Compound & Space group & Theory & Result \\
\hline
MgPt6Ga & P4/mmm & r2SCAN & minimum platinum–gallium bond distance d$_{min}$ 2.75 Å; d$_{NN}$(Pt–Pt) 2.75 Å; minimum magnesium–platinum bond distance d$_{min}$ 2.77 Å \\
Ac$_4$GaCl$_5$ & Immm & HSE06 & theoretical band-gap energy 0.00 eV \\
Cs2Mn(CO3)2 & R-3m & r2SCAN+U & electron effective mass m* 1.30 m₀ \\
ScPd2Zn10 & Fmmm & r2SCAN & ε$_2$ at 0.5 eV excluding the intraband (Drude) term 134; ε$_2$ at 0.75 eV excluding the intraband (Drude) term 76; ε$_2$ at 1 eV excluding the intraband (Drude) term 45; ε$_2$ at 1.25 eV excluding the intraband (Drude) term 27; ε$_2$ at 1.5 eV excluding the intraband (Drude) term 18; ε$_2$ at 2 eV excluding the intraband (Drude) term 13 \\
ScZrCu$_4$Ga$_2$ & P-6m2 & r2SCAN & V$_{zz}$(Sc) -0.57 ×10²¹ V/m²; (V$_{xx}$ − V$_{yy}$)/V$_{zz}$ at the Sc site 0.00; Sc NQCC (absolute value) 3.03 MHz; highest pure quadrupole resonance frequency of scandium 0.648 MHz; V$_{zz}$(Zr) -2.85 ×10²¹ V/m²; (V$_{xx}$ − V$_{yy}$)/V$_{zz}$ at the Zr site 0.00 \\
C$_6$H$_6$BrClKNO$_3$S & P2$_1$/c & r2SCAN+rVV10 shifted to the HSE06 gap & refractive index n (λ → ∞) 1.77; electronic part of the relative permittivity (ε$_{el}$) 3.12; refractive index n (λ = 589 nm) 1.81; birefringence in the long-wavelength limit 0.124; double refraction for 589 nm light 0.140; reciprocal dispersive power 27 \\
SrPbCr$_2$O$_8$ & P-3m1 & r2SCAN & in-plane (ab) electron effective mass 2.5 m₀; conduction-band effective mass along c 2.2 m₀ \\
Cu$_8$Ga$_2$Al & C2/m & r2SCAN & ratio of absorption cross-section to particle volume for a small sphere suspended in water at wavelengths of 400 to 700 nm 20 μm²/μm³; ratio of absorption cross-section to particle volume for a small sphere suspended in water at wavelengths of 700 to 1350 nm 2.0 μm²/μm³ \\
TiS$_2$Cl$_2$ & C2/m & r2SCAN+rVV10 & m*$_e$ (∥ layers) 5.2 m₀; electron effective mass for density of states calculations 7.1 m₀; 300 K effective density of conduction-band states N$_C$ 4.8e+20 cm⁻³; energy of the next conduction band above the lowest one 0.76 eV; hole effective mass m$_h$* 2.8 m₀; in-plane hole mass 4.4 m₀ \\
MgRu$_6$Ga$_5$ & Immm & r2SCAN & volume magnetization μ$_{0M}$ 0.17 T; Fermi-level spin polarization -35 % \\
PbCu$_2$SiS$_4$ & P3$_2$21 & r2SCAN & m$_h$ (∥ ab) 0.96 m₀; m$_h$* (∥ c) 3.1 m₀ \\
SrLa3Pd8 & P3m1 & r2SCAN & free-carrier plasma frequency 2.41 eV; RMS Fermi velocity 2.62 ×10⁵ m/s; interconnect figure of merit ρλ 24.8 ×10⁻¹⁶ Ω m²; lowest plasma frequency ω$_p$ 2.37 eV; plasma frequency along the direction where it is highest 2.47 eV; ρ × λ (best axis) 21.3 ×10⁻¹⁶ Ω m² \\
Ru$_2$PdPt$_9$ & P4/mmm & r2SCAN & largest sphere-integrated spin magnetic moment 1.92 Bohr magnetons \\
BaLaAgSe$_3$ & Cmcm & r2SCAN+rVV10 & bulk modulus K 46 GPa \\
Sc$_2$HfAl$_3$ & Imma & r2SCAN & mean-field transition temperature T$_{MF}$ 127 K; Curie–Weiss temperature 127 K \\
C6H15BrN2O4 & P21 & r2SCAN+rVV10 shifted to the HSE06 gap & refractive index n (λ → ∞) 1.58; electronic part of the relative permittivity (ε$_{el}$) 2.49; refractive index n (λ = 589 nm) 1.59; birefringence in the long-wavelength limit 0.009; double refraction for 589 nm light 0.009; reciprocal dispersive power 57 \\